## Janus SnSSe, (0001) plane strained biaxially by +2.4%, remaining dimensions unchanged
PBE+D3(BJ) results
average nearest-neighbor distance: 2.672 Å
smallest first-neighbour distance of tin: 2.645 Å
longest Sn–X distance (X = first-shell neighbor): 2.725 Å